{"compound": "ScOs2", "space_group": "P6_3/mmc", "system": "(10-10)-oriented single crystal, current direction [-12-10], completely diffuse boundary scattering at the surfaces", "method": "r²SCAN + a Boltzmann size-effect model", "remark": "not checked against measurements; its bulk resistivity comes from a calculation that missed its lab check; the mean free path is too short for Boltzmann transport to be reliable", "electrical resistivity as a 5 nm thin film at 295 K [μΩ·cm]": 121, "electrical resistivity as a 10 nm thin film at 295 K [μΩ·cm]": 112, "electrical resistivity as a 20 nm thin film at 295 K [μΩ·cm]": 108}
{"compound": "second transition state in the aqueous cleavage of the Si-Si bond of Si(OH)3-SiH3 (a cluster model of silicon) by HF2⁻", "system": "4 further explicit waters, etchant at 1 mol/L, associative path; at this point: Si-Si breaks and 3 H transfers", "method": "ωB97M-V/SMD//B3LYP-D4", "WBI of the Si–Si bond to the leaving group": 0.13, "IAO atomic charge at the Si centre [e]": 1.96, "leaving-silicon IAO charge [e]": -0.31}